Calculated properties

Formula & Symmetry & Functional & Result \\
\hline
CsCl-type HfPd & - & DFT-LDA & ρ_calc 13.73 g/cm³; signed distance to the hull of all other phases (positive above) 69 meV per atom; density of states at the Fermi level 0.88 per eV per atom \\
Fe2Co3Si & Cmmm, #65 & r2SCAN meta-GGA & ΔE_f -0.31 eV/atom \\